First-principles data

intermetallic BaMg5Al2 (#71) by DFT-r2SCAN → near-Fermi-level density of states (DOS, window half-width ≈ 0.4 eV) 0.396 states/eV per atom
Cr3Si-type Mo3Al, Si substituting for Al (Si_Al), 1 in 8 by DFT-HSE06 (remark: doubtful: it includes the strain energy of another functional's geometry) → energy of substitution -0.41 eV
HgZnSeTe (#115) by HISS → calculated widest gap in the density of states around E_F 1.041 eV, calculated electronic gap between occupied and empty levels 1.041 eV
LiBa5Nb4O15 (lithium barium niobium oxide) (#166), W substituting for Nb (W_Nb) (3-fold site), 1 in 4 by DFT (LDA) → near-Fermi-level density of states (DOS, window half-width ≈ 0.4 eV) 0.163 states/eV per atom
L12 NbRh3(311) slab, 3.5 Å film by DFT-HSE06 (remark: doubtful: it includes the strain energy of another functional's geometry) → surface formation energy 2.87 J/m²
NbMoSi (niobium molybdenum silicide) (#62), (001) surface plane, 16.1 Å film by HSE12s → calculated bandgap energy 0.00 eV
MoGeSi (#129) by DFT-PBEsol → near-Fermi-level density of states (DOS, window half-width ≈ 0.2 eV) 0.132 states/eV per atom
intermetallic Nb8V (#139), W substituting for Nb (W_Nb) (14-fold site), 12.5% W by vdW-DF3-opt2 → near-Fermi-level density of states (DOS, window half-width ≈ 0.4 eV) 1.302 states/eV per atom
intermetallic Sc6HfZr (#25) by r²SCAN+rVV10 → near-Fermi-level density of states (DOS, window half-width ≈ 0.4 eV) 1.446 states/eV per atom
B11 TiAg (#129), Sb substituting for Ti (Sb_Ti), 1 in 16 by vdW-DF-cx (remark: doubtful: it includes the strain energy of another functional's geometry) → energy of substitution -0.13 eV
MgHgTe2 (magnesium mercury telluride) (#31) by HISS+SOC → calculated bandgap energy 1.39 eV
Mg2Zn3S5 (magnesium zinc sulfide) (#44), (100) surface plane, 5.8 Å film by DFT-PBEsol → surface formation energy 0.59 J/m²